Relaxed structures from a DFT study of As on Si's site next to interstitial C in SiC (P63mc)

They can include metastable forms and reference structures, such as a clean host or a free molecule. Learned potentials proposed many of the starting structures, and made any amorphous part.

A periodic cell (AsC201Si199, charge -1), relaxed in r2SCAN:
401
Lattice="15.3893 0 0 -7.6947 13.3275 0 0 0 20.1545" pbc="T T T"
Si 0 0.004 -0.001
Si 3.078 0.004 -0.001
Si 6.157 0.002 -0.002
Si 9.234 0 -0.001
Si 12.31 0.002 -0.001
Si -1.54 2.669 -0.001
Si 1.539 2.669 0.001
Si 4.617 2.669 -0.001
Si 0 5.334 0
Si 3.079 5.334 0.001
Si 6.158 5.335 -0.001
Si 1.539 7.998 0
Si 4.618 7.999 -0.001
Si 0 10.662 0
Si 3.078 10.662 0.001
C -0.001 0.008 1.886
C 3.078 0.007 1.886
C 6.158 0.003 1.886
C 9.234 -0.001 1.888
C 12.31 0.003 1.888
C -1.54 2.671 1.887
C 1.539 2.671 1.889
C 4.618 2.671 1.886
C 7.697 2.668 1.887
C 10.772 2.667 1.884
C -3.079 5.337 1.885
C 0 5.335 1.888
C 3.08 5.335 1.889
C 6.159 5.336 1.888
C 9.235 5.344 1.886
C -4.608 8.013 1.867
C -1.539 8.001 1.886
C 1.54 7.999 1.889
C 4.619 8 1.888
C 7.688 8.012 1.868
C -6.156 10.672 1.88
C -3.074 10.67 1.881
C 0.001 10.663 1.889
C 3.078 10.663 1.89
C 6.154 10.669 1.884
Si -0.001 1.784 2.52
Si 3.079 1.784 2.521
Si 6.155 1.78 2.515
Si 9.234 1.776 2.514
Si 12.312 1.78 2.516
Si -1.541 4.448 2.52
Si 1.54 4.448 2.521
Si 4.62 4.447 2.521
Si 7.698 4.446 2.52
Si 10.772 4.446 2.515
Si -3.081 7.116 2.516
Si -0.001 7.112 2.52
Si 3.081 7.112 2.521
Si 6.162 7.115 2.52
Si 9.235 7.143 2.49
Si -4.615 9.788 2.51
Si -1.54 9.777 2.519
Si 1.54 9.775 2.522
Si 4.619 9.776 2.521
Si 7.694 9.785 2.514
Si -6.156 12.448 2.517
Si -3.078 12.445 2.515
Si 0 12.44 2.52
Si 3.079 12.439 2.521
Si 6.156 12.444 2.517
C -0.002 1.788 4.416
C 3.08 1.787 4.416
C 6.153 1.776 4.409
C 9.235 1.765 4.41
C 12.312 1.778 4.412
C -1.544 4.449 4.413
C 1.54 4.449 4.415
C 4.623 4.447 4.413
C 7.706 4.441 4.42
C 10.766 4.441 4.41
C -3.084 7.117 4.412
C -0.002 7.112 4.415
C 3.082 7.112 4.415
C 6.165 7.115 4.413
C 9.238 7.179 4.35
C -4.614 9.804 4.397
C -1.542 9.778 4.414
C 1.54 9.773 4.417
C 4.621 9.776 4.415
C 7.693 9.797 4.404
C -3.08 12.449 4.406
C -0.001 12.436 4.417
C 3.08 12.436 4.417
C 6.157 12.448 4.409
C -6.156 12.456 4.41
Si -0.001 0.011 5.037
Si 3.078 0.011 5.037
Si -1.543 2.674 5.041
Si 1.539 2.674 5.04
Si 4.622 2.673 5.043
Si 7.699 2.652 5.016
Si 10.767 2.659 5.017
Si -0.003 5.335 5.038
Si 3.084 5.334 5.039
Si 6.169 5.338 5.043
Si 12.299 5.336 5.039
Si 9.238 5.417 4.971
Si -4.615 8.035 5.029
Si -1.544 8 5.041
Si 1.541 7.995 5.04
Si 4.626 7.998 5.043
Si 7.696 8.024 5.046
Si -6.157 10.68 5.034
Si -3.079 10.677 5.036
Si -0.002 10.658 5.042
Si 3.082 10.657 5.042
Si 6.158 10.673 5.039
Si -1.544 13.324 5.036
Si 1.54 13.315 5.044
Si 4.621 13.325 5.036
C 9.279 5.811 6.721
C -0.001 0.014 6.926
C 3.076 0.013 6.926
C 7.622 2.509 6.899
C 10.834 2.545 6.908
C 1.539 2.673 6.929
C 4.632 2.669 6.933
C 13.838 2.67 6.931
C -0.003 5.332 6.927
C 3.084 5.331 6.927
C 6.17 5.33 6.917
C 12.298 5.331 6.923
C -1.539 7.999 6.928
C 1.54 7.991 6.928
C 4.619 8 6.93
C -4.57 8.124 6.907
C 7.655 8.084 6.925
C -0.003 10.649 6.931
C 3.082 10.649 6.931
C -6.157 10.694 6.922
C -3.07 10.691 6.922
C 6.15 10.686 6.924
C -1.566 13.287 6.922
C 1.54 13.29 6.937
C 4.638 13.294 6.923
Si 10.819 6.36 7.515
Si 7.653 0.781 7.567
Si 10.808 0.797 7.568
Si 1.538 0.896 7.557
Si 4.616 0.888 7.56
Si 13.85 0.888 7.56
Si -0.005 3.556 7.558
Si 3.086 3.555 7.558
Si 6.184 3.562 7.577
Si 12.297 3.561 7.577
Si -1.547 6.218 7.559
Si 1.541 6.215 7.558
Si 4.63 6.218 7.555
Si 7.682 6.276 7.559
Si -3.06 8.936 7.557
Si 0 8.873 7.559
Si 3.082 8.873 7.56
Si 6.147 8.923 7.56
Si 9.227 8.917 7.552
Si -1.547 11.536 7.561
Si 1.541 11.519 7.564
Si 4.624 11.537 7.561
Si -4.616 11.564 7.555
Si 7.691 11.564 7.555
As 9.213 3.169 7.728
C 9.063 4.9 7.831
C 10.815 6.282 9.416
C 7.671 0.827 9.463
C 10.793 0.832 9.463
C 1.538 0.891 9.454
C 4.618 0.886 9.457
C 13.848 0.886 9.457
C 6.181 3.547 9.47
C 12.288 3.544 9.469
C -0.004 3.552 9.455
C 3.081 3.552 9.455
C -1.538 6.214 9.452
C 1.538 6.213 9.454
C 4.612 6.214 9.451
C 7.633 6.313 9.468
C -3.071 8.901 9.454
C 0 8.874 9.455
C 3.076 8.875 9.456
C 6.143 8.91 9.458
C 9.232 8.903 9.455
C -1.544 11.533 9.458
C 1.538 11.527 9.459
C 4.619 11.538 9.458
C -4.616 11.558 9.454
C 7.693 11.558 9.454
C 9.231 3.306 9.661
Si 9.216 5.274 9.728
Si 0.001 0.002 10.078
Si 3.077 0.002 10.078
Si 1.539 2.666 10.076
Si 4.624 2.666 10.079
Si 13.844 2.665 10.08
Si -0.004 5.33 10.075
Si 3.081 5.331 10.075
Si 12.289 5.347 10.066
Si 6.172 5.352 10.076
Si -4.616 8.009 10.076
Si -1.546 7.993 10.073
Si 1.538 7.989 10.076
Si 4.622 7.994 10.074
Si 7.683 8.028 10.094
Si -0.004 10.647 10.08
Si 3.081 10.648 10.08
Si -6.156 10.667 10.075
Si -3.082 10.659 10.081
Si 6.156 10.664 10.081
Si -1.556 13.296 10.089
Si 1.538 13.299 10.085
Si 4.631 13.299 10.088
Si 7.648 2.574 10.164
Si 10.815 2.576 10.163
C 9.232 5.307 11.892
C 0 0 11.97
C 3.076 0 11.969
C 7.669 2.634 12.023
C 10.794 2.635 12.022
C 1.538 2.665 11.967
C 4.615 2.661 11.972
C 13.85 2.661 11.971
C -0.003 5.327 11.966
C 3.078 5.327 11.967
C 6.156 5.328 11.967
C 12.305 5.328 11.959
C -1.542 7.992 11.965
C 1.538 7.991 11.967
C 4.618 7.993 11.967
C 7.695 8.008 11.98
C 10.769 7.998 11.965
C -6.157 10.666 11.968
C -3.084 10.658 11.971
C -0.003 10.654 11.97
C 3.079 10.655 11.97
C 6.159 10.661 11.973
C -1.549 13.315 11.979
C 1.538 13.315 11.975
C 4.624 13.317 11.979
Si 0.001 1.777 12.598
Si 3.076 1.777 12.598
Si 6.138 1.763 12.627
Si 9.232 1.763 12.617
Si 12.326 1.764 12.626
Si -1.548 4.442 12.592
Si 1.538 4.442 12.595
Si 4.623 4.442 12.595
Si 7.715 4.446 12.57
Si 10.748 4.447 12.569
Si -3.087 7.103 12.588
Si -0.004 7.104 12.594
Si 3.08 7.104 12.594
Si 6.163 7.105 12.592
Si 9.231 7.069 12.554
Si -4.624 9.766 12.597
Si -1.545 9.767 12.596
Si 1.538 9.767 12.597
Si 4.621 9.768 12.597
Si 7.699 9.772 12.604
Si -6.156 12.438 12.598
Si -3.085 12.431 12.603
Si -0.005 12.43 12.602
Si 3.081 12.431 12.602
Si 6.16 12.432 12.604
C 0.001 1.777 14.495
C 3.075 1.776 14.495
C 6.145 1.768 14.514
C 9.233 1.768 14.507
C 12.32 1.768 14.513
C -1.541 4.44 14.491
C 1.538 4.442 14.493
C 4.616 4.439 14.494
C 7.695 4.438 14.485
C 10.771 4.438 14.484
C -3.079 7.105 14.487
C -0.001 7.106 14.491
C 3.078 7.106 14.492
C 6.155 7.105 14.491
C 9.233 7.099 14.475
C -4.62 9.772 14.494
C -1.541 9.77 14.493
C 1.538 9.77 14.494
C 4.618 9.771 14.494
C 7.696 9.775 14.499
C -6.156 12.44 14.495
C -3.082 12.435 14.498
C -0.002 12.435 14.498
C 3.079 12.435 14.499
C 6.158 12.436 14.499
Si 0.001 0 15.117
Si 3.076 0 15.117
Si -1.536 2.665 15.121
Si 1.538 2.666 15.116
Si 4.612 2.665 15.122
Si 7.692 2.666 15.115
Si 10.774 2.666 15.114
Si -0.003 5.329 15.113
Si 3.079 5.329 15.114
Si 6.16 5.327 15.109
Si 9.233 5.327 15.103
Si 12.305 5.327 15.107
Si -1.543 7.992 15.111
Si 1.538 7.993 15.114
Si 4.619 7.992 15.113
Si 7.7 7.991 15.104
Si 10.766 7.989 15.103
Si -6.156 10.662 15.116
Si -3.082 10.658 15.115
Si -0.002 10.657 15.116
Si 3.079 10.658 15.116
Si 6.158 10.659 15.117
Si -1.543 13.321 15.124
Si 1.538 13.322 15.122
Si 4.62 13.322 15.124
C 0 0.002 17.007
C 3.077 0.002 17.007
C -1.537 2.667 17.009
C 1.539 2.667 17.006
C 4.615 2.667 17.01
C 7.694 2.665 17.007
C 10.773 2.665 17.006
C -3.079 5.33 17.001
C 0 5.331 17.004
C 3.078 5.331 17.005
C 6.156 5.33 17.002
C 9.233 5.33 17
C -1.539 7.995 17.001
C 1.539 7.995 17.004
C 4.616 7.995 17.003
C 7.695 7.996 16.999
C 10.771 7.996 16.998
C -6.156 10.664 17.005
C -3.078 10.662 17.004
C 0 10.66 17.006
C 3.078 10.66 17.006
C 6.155 10.662 17.006
C -1.54 13.325 17.011
C 1.539 13.324 17.01
C 4.617 13.325 17.011
Si 1.539 0.89 17.636
Si 4.616 0.889 17.637
Si 7.695 0.889 17.636
Si 10.772 0.889 17.636
Si 13.85 0.89 17.637
Si 0 3.556 17.637
Si 3.077 3.556 17.637
Si 6.156 3.556 17.635
Si 9.233 3.556 17.633
Si 12.31 3.556 17.634
Si -1.541 6.219 17.632
Si 1.539 6.219 17.634
Si 4.618 6.219 17.633
Si 7.696 6.219 17.629
Si 10.771 6.219 17.629
Si -3.078 8.884 17.628
Si -0.001 8.883 17.634
Si 3.078 8.883 17.635
Si 6.156 8.884 17.629
Si 9.233 8.885 17.628
Si -1.539 11.548 17.636
Si 1.539 11.548 17.637
Si 4.616 11.549 17.637
Si -4.617 11.551 17.634
Si 7.694 11.551 17.634
C 1.539 0.892 19.531
C 4.618 0.891 19.532
C 7.696 0.89 19.531
C 10.772 0.89 19.531
C 13.849 0.891 19.532
C 0 3.557 19.532
C 3.077 3.557 19.532
C 6.156 3.557 19.531
C 9.234 3.557 19.529
C 12.311 3.557 19.53
C -1.539 6.222 19.529
C 1.539 6.221 19.531
C 4.618 6.221 19.53
C 7.695 6.223 19.526
C 10.773 6.223 19.525
C -3.074 8.889 19.521
C 0.001 8.886 19.53
C 3.078 8.886 19.531
C 6.153 8.889 19.523
C 9.234 8.89 19.522
C -4.615 11.555 19.528
C -1.537 11.552 19.53
C 1.539 11.55 19.532
C 4.615 11.552 19.531
C 7.693 11.555 19.529
Si -4.613 8.004 20.141
Si 7.692 8.003 20.143
Si -6.156 10.666 20.149
Si -3.076 10.665 20.149
Si 7.696 2.668 20.152
Si 10.772 2.668 20.151
Si -3.079 5.335 20.152
Si 9.234 5.336 20.151
Si -1.539 7.999 20.152
Si 6.155 10.665 20.151
